First-principles data

Crystal, Space group, Case, measured, Theory, Result
CuBeGaSe3, "Cm, monoclinic", T/K = 300, -, DFT (r2SCAN), κ_L 11 W/mK; κ_lat without phonon-isotope scattering 11 W/mK; lattice contribution to the thermal conductivity with 100 nm grains 4.5 W/mK; phonon thermal diffusivity D_ph 5.8 mm²/s; isochoric heat capacity Cv 1.85 MJ/(m³ K); anharmonic phonon linewidth as a percentage of phonon frequency (weighted by heat capacity) 1.3
α-NbO2, -, -, "Grüneisen parameter 1.226 (tetragonal, 296 K, thermodynamic, from measured expansion, bulk modulus and heat capacity)", DFT (r2SCAN), mean linear CTE at 300 K 2.1 ppm/K; average linear thermal expansion coefficient between 300 and 1000 K 3.2 ppm/K; fully quasi-harmonic thermal expansion coefficient at 300 K 2.2 ppm/K; mode-averaged Grüneisen parameter ⟨γ⟩ at T = 300 K 0.55; thermal pressure coefficient at 300 K 1.5 MPa/K; ZPE-induced relative change in equilibrium volume 0.46 % of volume